With r²SCAN on HSE06 geometries, we obtain for the V<sub>O</sub>-Ba<sub>Hf</sub> complex in baddeleyite-type hafnia (charge +1, spin 1/2, on the O site with 3 Hf at a mean 2.08 Å, about C1 symmetry, nucleus: Hf with 7 O at 2.02 to 2.32 Å, 4.81 Å from the atom with the most spin) (remark: this charge is never the stable one; the isotropic part lacks core polarization) a ¹⁷⁷Hf isotropic hyperfine parameter a<sub>iso</sub> of -0.61 MHz and an axial part (A∥ − A<sub>iso</sub>)/2 of the ¹⁷⁷Hf hyperfine tensor of 0.04 MHz.